First-principles data

Task: estimate the revPBE+D3(BJ) result for the (11$\bar{2}$0) face of MgGeN$_2$ (P3m1, #156) (8.0 Å thick) (remark: doubtful: it includes the strain energy of another functional's geometry).
Answer: γ$_{surf}$ 1.70 J/m2

Q: What does rSCAN give for the (110) surface of rock-salt PbSe (Fm-3m) (17.6 Å film) (remark: doubtful: it includes the strain energy of another functional's geometry)?
A: The γ$_{surf}$ is 0.38 J/m2.

Task: estimate the MACE-MPA-0 (machine-learned potential) result for the (100) face of ThFe$_2$CSi (Cmcm, #63) (5.8 Å thick).
Answer: γ$_{surf}$ 1.88 J/m2

Q: What does MACE-MPA-0 (machine-learned potential) give for the (010) face of Zr$_2$NiP (P2$_1$/m, #11) (3.6 Å thick)?
A: The γ$_{surf}$ is 1.91 J/m2.

Task: estimate the PBE result for the (11-20) surface of rhombohedral Bi (R-3m) (4.6 Å film).
Answer: γ$_{surf}$ 0.23 J/m2
As measured, Bi (phase not stated) has a mean surface energy of 0.521 J/m² (512 K, in vacuum or argon).

Q: What does PET-OMat-S (machine-learned potential) give for the (010) face of WMo$_2$C$_3$ (Cm, #8) (7.2 Å thick)?
A: The γ$_{surf}$ is 3.52 J/m2.

Q: What does MACE-MPA-0+D3(BJ) (machine-learned potential) give for the (010) face of ordered Mg$_{0.5}$Zn$_{0.5}$O (C2/m, #12) (7.5 Å thick)?
A: The γ$_{surf}$ is 2.18 J/m2.

Q: What does EAM (force field) give for the (11-20) surface of hcp Ni (P63/mmc) (5.0 Å film)?
A: The γ$_{surf}$ is 2.03 J/m2.
Experiment gives Ni (Fm-3m) a mean surface energy of 2.28 J/m² (crystal-vapor).